Computed values

C impurity at the (11-22) symmetric tilt boundary with [1-100] tilt axis in hexagonal close-packed Ru, area per solute atom of 0.95 nm² / RPBE (remark: the same calculation in r2SCAN missed its lab check) / min E$_{seg}$ vs. interstitial solute in bulk Ru (E$_{seg}$ < 0: segregation favored) -0.79 eV